Calculated properties

Al₃Sc in Pm3̄m, random distribution of Ir on the Al sublattice, 16% of Al sites, equivalent to 12.0 per 100 total lattice sites by PBEsol → typical Ir–Ir NN distance 2.97 Å, typical shortest Ir–Sc distance for each Ir atom 2.80 Å, typical shortest Ir–Al distance for each Ir atom 2.68 Å, typical Sc–Sc NN distance 3.98 Å, typical shortest Sc–Al distance for each Sc atom 2.80 Å, typical Al–Al NN distance 2.75 Å